First-principles data

compound; case; theory; remark; isotropic ⁷³Ge hyperfine constant [MHz]; ⁷³Ge axial hyperfine parameter b (defined by A∥ = a + 2b) [MHz]
Ge; interstitial iron atom, at the measured lattice, charge +1, spin 3/2, about C3v symmetry, nucleus: Ge with 4 Ge at 2.44 to 2.45 Å, 4.75 Å from the atom with the most spin, mean of 3 alike; HSE06; the isotropic part lacks core polarization; -1.46; -0.14
tetragonal GeO₂; silver incorporated on the germanium sublattice, charge 0, spin 1/2, about D2h symmetry, nucleus: Ge with 6 O at 1.82 to 1.92 Å, 3.48 Å from the atom with the most spin, mean of 4 alike; r2SCAN on HSE06 geometries; the isotropic part lacks core polarization; -1.51; -0.38